compound, space group, system, functional, remark, result
O1 Zr3, "R-3c, rhombohedral", r2SCAN structure, LAK + Boltzmann transport with a constant mean free path, the same calculation in r2SCAN missed its lab check; a component's sign depends on the scattering that is assumed; so anisotropic that a polycrystal's value can lie far from the mean, ordinary weak-field Hall coefficient at 295 K (negative if electron-like) (field along a) -6.54 ×10⁻¹⁰ m³/C; ordinary weak-field Hall coefficient at 295 K (negative if electron-like) (field along c) -7.28 ×10⁻¹⁰ m³/C; ordinary weak-field Hall coefficient at 295 K (negative if electron-like) (averaged over directions) -6.79 ×10⁻¹⁰ m³/C
D022 tantalum trialuminide, -, -, r2SCAN + Boltzmann transport with electron-phonon scattering, this method missed its lab check on Hall coefficients for a constant mean free path; the functionals disagree on the Hall coefficient's sign, ordinary weak-field Hall coefficient at 295 K (negative if electron-like) (field along a) -43.1 ×10⁻¹⁰ m³/C; ordinary weak-field Hall coefficient at 295 K (negative if electron-like) (field along c) 85.2 ×10⁻¹⁰ m³/C; ordinary weak-field Hall coefficient at 295 K (negative if electron-like) (averaged over directions) -0.358 ×10⁻¹⁰ m³/C
Mg3 Pt1, "P6_3/mmc, hexagonal", r2SCAN structure, r2SCAN+SOC + Boltzmann transport with a constant relaxation time, the same calculation in r2SCAN missed its lab check on Hall coefficients for a constant mean free path; a component's sign depends on the scattering that is assumed, ordinary weak-field Hall coefficient at 295 K (negative if electron-like) (field along a) 1.14 ×10⁻¹⁰ m³/C; ordinary weak-field Hall coefficient at 295 K (negative if electron-like) (field along c) 3.31 ×10⁻¹⁰ m³/C; ordinary weak-field Hall coefficient at 295 K (negative if electron-like) (averaged over directions) 1.86 ×10⁻¹⁰ m³/C
SnMo6S8 Chevrel phase, -, r2SCAN structure, LAK + Boltzmann transport with a constant relaxation time, the same calculation in r2SCAN missed its lab check on Hall coefficients for a constant mean free path; the mean Hall coefficient's sign depends on the scattering that is assumed, ordinary weak-field Hall coefficient at 295 K (negative if electron-like) (field along a) -2.31 ×10⁻¹⁰ m³/C; ordinary weak-field Hall coefficient at 295 K (negative if electron-like) (field along c) -1.77 ×10⁻¹⁰ m³/C; ordinary weak-field Hall coefficient at 295 K (negative if electron-like) (averaged over directions) -2.13 ×10⁻¹⁰ m³/C
Ca1 In1, "I4/mmm, tetragonal", r2SCAN structure, LAK + Boltzmann transport with a constant mean free path, the same calculation in r2SCAN missed its lab check; a component's sign depends on the scattering that is assumed; so anisotropic that a polycrystal's value can lie far from the mean, ordinary weak-field Hall coefficient at 295 K (negative if electron-like) (field along a) 2.07 ×10⁻¹⁰ m³/C; ordinary weak-field Hall coefficient at 295 K (negative if electron-like) (field along c) 5.17 ×10⁻¹⁰ m³/C; ordinary weak-field Hall coefficient at 295 K (negative if electron-like) (averaged over directions) 3.10 ×10⁻¹⁰ m³/C
Ca1 Sn3, "Pm-3m, cubic", r2SCAN structure, HSE06 + Boltzmann transport with a constant mean free path, the same calculation in r2SCAN missed its lab check; the lattice has imaginary phonons at 295 K in one or more functionals, ordinary weak-field Hall coefficient at 295 K (negative if electron-like) 3.83 ×10⁻¹⁰ m³/C
Lu1 Pd1 Sn1, "P-62m, hexagonal", r2SCAN structure, PBEsol + Boltzmann transport with a constant relaxation time, the same calculation in r2SCAN missed its lab check on Hall coefficients for a constant mean free path; so anisotropic that a polycrystal's value can lie far from the mean, ordinary weak-field Hall coefficient at 295 K (negative if electron-like) (field along a) 1.60 ×10⁻¹⁰ m³/C; ordinary weak-field Hall coefficient at 295 K (negative if electron-like) (field along c) 29.6 ×10⁻¹⁰ m³/C; ordinary weak-field Hall coefficient at 295 K (negative if electron-like) (averaged over directions) 10.9 ×10⁻¹⁰ m³/C
Mg2Cu, Fddd, "r2SCAN structure, axes a < b < c", PBEsol + Boltzmann transport with a constant mean free path, the same calculation in r2SCAN missed its lab check, ordinary weak-field Hall coefficient at 295 K (negative if electron-like) (field along a) 1.22 ×10⁻¹⁰ m³/C; ordinary weak-field Hall coefficient at 295 K (negative if electron-like) (field along b) 0.640 ×10⁻¹⁰ m³/C; ordinary weak-field Hall coefficient at 295 K (negative if electron-like) (field along c) -3.27 ×10⁻¹⁰ m³/C; ordinary weak-field Hall coefficient at 295 K (negative if electron-like) (averaged over directions) -0.471 ×10⁻¹⁰ m³/C
B2 LuPd, -, r2SCAN structure, HSE06 + Boltzmann transport with a constant relaxation time, the same calculation in r2SCAN missed its lab check on Hall coefficients for a constant mean free path, ordinary weak-field Hall coefficient at 295 K (negative if electron-like) -0.702 ×10⁻¹⁰ m³/C
CrGa4, Im-3m, r2SCAN structure, PBEsol + Boltzmann transport with a constant mean free path, the same calculation in r2SCAN missed its lab check; the mean Hall coefficient's sign depends on the scattering that is assumed; may not be converged, ordinary weak-field Hall coefficient at 295 K (negative if electron-like) 55.6 ×10⁻¹⁰ m³/C
B4 Ir4 La1, "P4_2/n, tetragonal", r2SCAN structure, LAK + Boltzmann transport with a constant mean free path, the same calculation in r2SCAN missed its lab check; so anisotropic that a polycrystal's value can lie far from the mean, ordinary weak-field Hall coefficient at 295 K (negative if electron-like) (field along a) 4.90 ×10⁻¹⁰ m³/C; ordinary weak-field Hall coefficient at 295 K (negative if electron-like) (field along c) -34.7 ×10⁻¹⁰ m³/C; ordinary weak-field Hall coefficient at 295 K (negative if electron-like) (averaged over directions) -8.28 ×10⁻¹⁰ m³/C
P2 Ru2 Y1, "I4/mmm, tetragonal", r2SCAN structure, r2SCAN+SOC + Boltzmann transport with a constant relaxation time, the same calculation in r2SCAN missed its lab check on Hall coefficients for a constant mean free path, ordinary weak-field Hall coefficient at 295 K (negative if electron-like) (field along a) 5.17 ×10⁻¹⁰ m³/C; ordinary weak-field Hall coefficient at 295 K (negative if electron-like) (field along c) 2.52 ×10⁻¹⁰ m³/C; ordinary weak-field Hall coefficient at 295 K (negative if electron-like) (averaged over directions) 4.29 ×10⁻¹⁰ m³/C
Nb1 Rh1, "Pmma, orthorhombic", "r2SCAN structure, axes b < c < a", r2SCAN+SOC + Boltzmann transport with a constant relaxation time, the same calculation in r2SCAN missed its lab check on Hall coefficients for a constant mean free path, ordinary weak-field Hall coefficient at 295 K (negative if electron-like) (field along a) 0.949 ×10⁻¹⁰ m³/C; ordinary weak-field Hall coefficient at 295 K (negative if electron-like) (field along b) 1.99 ×10⁻¹⁰ m³/C; ordinary weak-field Hall coefficient at 295 K (negative if electron-like) (field along c) 1.54 ×10⁻¹⁰ m³/C; ordinary weak-field Hall coefficient at 295 K (negative if electron-like) (averaged over directions) 1.50 ×10⁻¹⁰ m³/C
Al2 Ba1 Si2, "I4/mmm, tetragonal", r2SCAN structure, HSE06 + Boltzmann transport with a constant relaxation time, the same calculation in r2SCAN missed its lab check on Hall coefficients for a constant mean free path; a component's sign depends on the scattering that is assumed, ordinary weak-field Hall coefficient at 295 K (negative if electron-like) (field along a) 8.88 ×10⁻¹⁰ m³/C; ordinary weak-field Hall coefficient at 295 K (negative if electron-like) (field along c) -6.91 ×10⁻¹⁰ m³/C; ordinary weak-field Hall coefficient at 295 K (negative if electron-like) (averaged over directions) 3.62 ×10⁻¹⁰ m³/C
Ca3 Hg2, "P4/mbm, tetragonal", r2SCAN structure, LAK + Boltzmann transport with a constant relaxation time, the same calculation in r2SCAN missed its lab check on Hall coefficients for a constant mean free path, ordinary weak-field Hall coefficient at 295 K (negative if electron-like) (field along a) -0.518 ×10⁻¹⁰ m³/C; ordinary weak-field Hall coefficient at 295 K (negative if electron-like) (field along c) 5.73 ×10⁻¹⁰ m³/C; ordinary weak-field Hall coefficient at 295 K (negative if electron-like) (averaged over directions) 1.56 ×10⁻¹⁰ m³/C
Mo1 Si1 Zr1, "Pnma, orthorhombic", "r2SCAN structure, axes b < a < c", HSE06 + Boltzmann transport with a constant mean free path, the same calculation in r2SCAN missed its lab check; a component's sign depends on the scattering that is assumed, ordinary weak-field Hall coefficient at 295 K (negative if electron-like) (field along a) 3.19 ×10⁻¹⁰ m³/C; ordinary weak-field Hall coefficient at 295 K (negative if electron-like) (field along b) -2.76 ×10⁻¹⁰ m³/C; ordinary weak-field Hall coefficient at 295 K (negative if electron-like) (field along c) 5.18 ×10⁻¹⁰ m³/C; ordinary weak-field Hall coefficient at 295 K (negative if electron-like) (averaged over directions) 1.87 ×10⁻¹⁰ m³/C
Ca1 Pt1 Sb1, "Pnma, orthorhombic", "r2SCAN structure, axes b < a < c", r2SCAN + Boltzmann transport with a constant relaxation time, this method missed its lab check on Hall coefficients for a constant mean free path; a component's sign depends on the scattering that is assumed; so anisotropic that a polycrystal's value can lie far from the mean, ordinary weak-field Hall coefficient at 295 K (negative if electron-like) (field along a) 7.99 ×10⁻¹⁰ m³/C; ordinary weak-field Hall coefficient at 295 K (negative if electron-like) (field along b) 0.295 ×10⁻¹⁰ m³/C; ordinary weak-field Hall coefficient at 295 K (negative if electron-like) (field along c) 3.85 ×10⁻¹⁰ m³/C; ordinary weak-field Hall coefficient at 295 K (negative if electron-like) (averaged over directions) 4.04 ×10⁻¹⁰ m³/C
Ba1 Pd2 Sb2, "I4/mmm, tetragonal", r2SCAN structure, r2SCAN + Boltzmann transport with a constant relaxation time, "this method missed its lab check on Hall coefficients for a constant mean free path; without dispersion, so weakly bound layers or chains may lie too far apart", ordinary weak-field Hall coefficient at 295 K (negative if electron-like) (field along a) 2.59 ×10⁻¹⁰ m³/C; ordinary weak-field Hall coefficient at 295 K (negative if electron-like) (field along c) -0.835 ×10⁻¹⁰ m³/C; ordinary weak-field Hall coefficient at 295 K (negative if electron-like) (averaged over directions) 1.45 ×10⁻¹⁰ m³/C
K1 S2 Zr1, "R-3m, rhombohedral", r2SCAN structure, HSE06 + Boltzmann transport with a constant mean free path, "the same calculation in r2SCAN missed its lab check; the lattice has imaginary phonons at 295 K in one or more functionals; so anisotropic that a polycrystal's value can lie far from the mean; numerically unsure, as it hardly conducts in one direction", ordinary weak-field Hall coefficient at 295 K (negative if electron-like) (field along a) -2.97 ×10⁻¹⁰ m³/C; ordinary weak-field Hall coefficient at 295 K (negative if electron-like) (field along c) -4.47 ×10⁻¹⁰ m³/C; ordinary weak-field Hall coefficient at 295 K (negative if electron-like) (averaged over directions) -3.47 ×10⁻¹⁰ m³/C
CrB-type HfNi, -, axes a < c < b, r2SCAN + Boltzmann transport with electron-phonon scattering, this method missed its lab check on Hall coefficients for a constant mean free path; the phonons aren't converged, ordinary weak-field Hall coefficient at 295 K (negative if electron-like) (field along a) -6.39 ×10⁻¹⁰ m³/C; ordinary weak-field Hall coefficient at 295 K (negative if electron-like) (field along b) -2.73 ×10⁻¹⁰ m³/C; ordinary weak-field Hall coefficient at 295 K (negative if electron-like) (field along c) -3.48 ×10⁻¹⁰ m³/C; ordinary weak-field Hall coefficient at 295 K (negative if electron-like) (averaged over directions) -4.20 ×10⁻¹⁰ m³/C; phonon-limited Hall mobility at 295 K (from the means over directions) 16 cm²/(V s)
In1 Ni2 Y2, "Cmmm, orthorhombic", "r2SCAN structure, axes c < a < b", HSE06 + Boltzmann transport with a constant relaxation time, the same calculation in r2SCAN missed its lab check on Hall coefficients for a constant mean free path; a component's sign depends on the scattering that is assumed; so anisotropic that a polycrystal's value can lie far from the mean, ordinary weak-field Hall coefficient at 295 K (negative if electron-like) (field along a) -3.21 ×10⁻¹⁰ m³/C; ordinary weak-field Hall coefficient at 295 K (negative if electron-like) (field along b) -0.650 ×10⁻¹⁰ m³/C; ordinary weak-field Hall coefficient at 295 K (negative if electron-like) (field along c) -1.49 ×10⁻¹⁰ m³/C; ordinary weak-field Hall coefficient at 295 K (negative if electron-like) (averaged over directions) -1.78 ×10⁻¹⁰ m³/C
B4 V1 Y1, "Pbam, orthorhombic", "r2SCAN structure, axes c < a < b", r2SCAN + Boltzmann transport with a constant relaxation time, this method missed its lab check on Hall coefficients for a constant mean free path; so anisotropic that a polycrystal's value can lie far from the mean, ordinary weak-field Hall coefficient at 295 K (negative if electron-like) (field along a) -32.0 ×10⁻¹⁰ m³/C; ordinary weak-field Hall coefficient at 295 K (negative if electron-like) (field along b) -24.1 ×10⁻¹⁰ m³/C; ordinary weak-field Hall coefficient at 295 K (negative if electron-like) (field along c) 13.8 ×10⁻¹⁰ m³/C; ordinary weak-field Hall coefficient at 295 K (negative if electron-like) (averaged over directions) -14.1 ×10⁻¹⁰ m³/C
pyrite-type silicon diphosphide, "Pa-3, cubic", r2SCAN structure, r2SCAN + Boltzmann transport with a constant mean free path, "this method missed its lab check; the mean Hall coefficient's sign depends on the scattering that is assumed; the bands' parts of the mean Hall coefficient nearly cancel, so unequal scattering could change even its sign", ordinary weak-field Hall coefficient at 295 K (negative if electron-like) 6.27 ×10⁻¹⁰ m³/C
La1 Li1 Sn2, "Cmcm, orthorhombic", "r2SCAN structure, axes c < a < b", r2SCAN + Boltzmann transport with a constant relaxation time, this method missed its lab check on Hall coefficients for a constant mean free path; so anisotropic that a polycrystal's value can lie far from the mean, ordinary weak-field Hall coefficient at 295 K (negative if electron-like) (field along a) -19.6 ×10⁻¹⁰ m³/C; ordinary weak-field Hall coefficient at 295 K (negative if electron-like) (field along b) 3.65 ×10⁻¹⁰ m³/C; ordinary weak-field Hall coefficient at 295 K (negative if electron-like) (field along c) -15.7 ×10⁻¹⁰ m³/C; ordinary weak-field Hall coefficient at 295 K (negative if electron-like) (averaged over directions) -10.5 ×10⁻¹⁰ m³/C
LiRh3, Imm2, "r2SCAN structure, axes a < c < b", r2SCAN+SOC + Boltzmann transport with a constant mean free path, the same calculation in r2SCAN missed its lab check; so anisotropic that a polycrystal's value can lie far from the mean, ordinary weak-field Hall coefficient at 295 K (negative if electron-like) (field along a) 0.635 ×10⁻¹⁰ m³/C; ordinary weak-field Hall coefficient at 295 K (negative if electron-like) (field along b) 0.733 ×10⁻¹⁰ m³/C; ordinary weak-field Hall coefficient at 295 K (negative if electron-like) (field along c) 1.34 ×10⁻¹⁰ m³/C; ordinary weak-field Hall coefficient at 295 K (negative if electron-like) (averaged over directions) 0.901 ×10⁻¹⁰ m³/C
B82-Zr2Al, -, r2SCAN structure, HSE06 + Boltzmann transport with a constant relaxation time, the same calculation in r2SCAN missed its lab check on Hall coefficients for a constant mean free path; a component's sign depends on the scattering that is assumed, ordinary weak-field Hall coefficient at 295 K (negative if electron-like) (field along a) 0.996 ×10⁻¹⁰ m³/C; ordinary weak-field Hall coefficient at 295 K (negative if electron-like) (field along c) 3.32 ×10⁻¹⁰ m³/C; ordinary weak-field Hall coefficient at 295 K (negative if electron-like) (averaged over directions) 1.77 ×10⁻¹⁰ m³/C
Nb7As4, C2/m, "r2SCAN structure, axes b < c < a", r2SCAN+SOC + Boltzmann transport with a constant relaxation time, the same calculation in r2SCAN missed its lab check on Hall coefficients for a constant mean free path; a component's sign depends on the scattering that is assumed, ordinary weak-field Hall coefficient at 295 K (negative if electron-like) (averaged over directions) -2.79 ×10⁻¹⁰ m³/C
Be2 Nb3, "P4/mbm, tetragonal", r2SCAN structure, HSE06 + Boltzmann transport with a constant relaxation time, the same calculation in r2SCAN missed its lab check on Hall coefficients for a constant mean free path, ordinary weak-field Hall coefficient at 295 K (negative if electron-like) (field along a) 1.07 ×10⁻¹⁰ m³/C; ordinary weak-field Hall coefficient at 295 K (negative if electron-like) (field along c) 2.10 ×10⁻¹⁰ m³/C; ordinary weak-field Hall coefficient at 295 K (negative if electron-like) (averaged over directions) 1.41 ×10⁻¹⁰ m³/C
SrSn3, R-3m, r2SCAN structure, PBEsol + Boltzmann transport with a constant mean free path, the same calculation in r2SCAN missed its lab check, ordinary weak-field Hall coefficient at 295 K (negative if electron-like) (field along a) 4.83 ×10⁻¹⁰ m³/C; ordinary weak-field Hall coefficient at 295 K (negative if electron-like) (field along c) 7.42 ×10⁻¹⁰ m³/C; ordinary weak-field Hall coefficient at 295 K (negative if electron-like) (averaged over directions) 5.69 ×10⁻¹⁰ m³/C
Pt8 Ti1, "I4/mmm, tetragonal", r2SCAN structure, PBEsol + Boltzmann transport with a constant relaxation time, the same calculation in r2SCAN missed its lab check on Hall coefficients for a constant mean free path; the mean Hall coefficient's sign depends on the scattering that is assumed, ordinary weak-field Hall coefficient at 295 K (negative if electron-like) (field along a) -0.981 ×10⁻¹⁰ m³/C; ordinary weak-field Hall coefficient at 295 K (negative if electron-like) (field along c) -0.992 ×10⁻¹⁰ m³/C; ordinary weak-field Hall coefficient at 295 K (negative if electron-like) (averaged over directions) -0.985 ×10⁻¹⁰ m³/C
B2 Ir5 Mg2 Zn1, "P4/mbm, tetragonal", r2SCAN structure, r2SCAN + Boltzmann transport with a constant relaxation time, this method missed its lab check on Hall coefficients for a constant mean free path; a component's sign depends on the scattering that is assumed; so anisotropic that a polycrystal's value can lie far from the mean, ordinary weak-field Hall coefficient at 295 K (negative if electron-like) (field along a) 1.36 ×10⁻¹⁰ m³/C; ordinary weak-field Hall coefficient at 295 K (negative if electron-like) (field along c) 1.50 ×10⁻¹⁰ m³/C; ordinary weak-field Hall coefficient at 295 K (negative if electron-like) (averaged over directions) 1.41 ×10⁻¹⁰ m³/C
Zr2CuSi4, Cmcm, "r2SCAN structure, axes c < a < b", r2SCAN + Boltzmann transport with a constant relaxation time, this method missed its lab check on Hall coefficients for a constant mean free path; a component's sign depends on the scattering that is assumed; so anisotropic that a polycrystal's value can lie far from the mean, ordinary weak-field Hall coefficient at 295 K (negative if electron-like) (field along a) 7.95 ×10⁻¹⁰ m³/C; ordinary weak-field Hall coefficient at 295 K (negative if electron-like) (field along b) -0.616 ×10⁻¹⁰ m³/C; ordinary weak-field Hall coefficient at 295 K (negative if electron-like) (field along c) 11.6 ×10⁻¹⁰ m³/C; ordinary weak-field Hall coefficient at 295 K (negative if electron-like) (averaged over directions) 6.30 ×10⁻¹⁰ m³/C